DFT results

Formula & System & Method & Remark & Result \\
\hline
(101)-oriented α-cristobalite SiO$_{2}$ with 4.9 single surface silanol groups per square nanometer & etch step (*CH2)SiF2(CH3) + HCl(g) → *CH3 + SiClF2(CH3)(g) (HCl breaking the last Si-C back bond), simulation box with 1.63 nm² in-plane area & r²SCAN+rVV10 & this method missed its lab check on barriers & ΔE‡ relative to the adsorbed reactants 1.76 eV; TS energy relative to isolated reactants 1.29 eV; E(TS) − E(adsorbed products) 2.36 eV \\
dimerized Si(100)-(2×1) with one terminal Si-F bond per dimer atom & etch step (*Si)SnF3 + HF(g) → *SiH + SnF4(g) (HF breaking the last Sn-Si back bond; once the site has reacted with 2 F2; Sn in place of the reacting Si atom), simulation box with 1.18 nm² in-plane area & HSE06-D3(BJ)//r²SCAN+rVV10 & r2SCAN+rVV10 missed its lab check on barriers & ΔE‡ relative to the adsorbed reactants 2.06 eV; TS energy relative to isolated reactants 1.72 eV \\